r²SCAN+rVV10 predicts that Ca$_2$Cl$_9$Cs$_3$In (P$\bar{3}$m1, No. 164) has a formation energy of -2.34 eV per atom. r²SCAN+U gives Ba4YbMn3O12 (R-3m) a site moments (Yb) of -1.08 μB. r2SCAN gives Ga$_2$Sc$_3$Zn$_9$ (Immm, No. 71) a wavelength (dip in reflectance) of 450 nm and a reflectance (dip in reflectance) of 49 %. r2SCAN predicts that CsPuNbO6 (Imma) has a magnetic moment of 0.00 μB per atom.